Computed values

| crystal | symmetry | system | theory | remark | result |
|---|---|---|---|---|---|
| Ta₅VMo₄ | P4/mmm | - | SevenNet-0 (machine-learned potential) | - | energy of formation -0.24 eV/atom |
| MoRu2Ni | P4/mmm | Co substituting for Ru, 1 in 16 | r2SCAN | - | lattice constant a 3.797 Å; lattice constant c 3.648 Å; mean distance from the doped site to its 12 nearest neighbours 2.637 Å; change in volume per atom -0.572 % |
| Ti₃In | Fm3̄m | (110) slab, thickness t = 9.3 Å | AM05 | doubtful: the cells may differ in a second way, such as a distortion that only some of them made, so their differences needn't come from the stated change | work function 3.27 eV |
| AuSn4Sb | C2/c | (001) surface, 8.8 Å film | r2SCAN | doubtful: it includes the strain energy of another functional's geometry | surface energy 0.41 J/m2 |